Computed values

Ru2 V1 Zn1 (P4/mmm, tetragonal), neutral antisite vanadium on the ruthenium sublattice, supercell size: 32 atoms, reference: pure elements / MACE-MPA-0 (machine-learned potential) / defect formation energy: 0.36 eV
Bi1 Sc4 Se3 (Pmmm, orthorhombic), neutral hydrogen interstitial defect (H$_\text{i}$), 32-atom supercell / optPBE-vdW / density of states within about 0.4 eV of the Fermi level: 0.611 states/eV per atom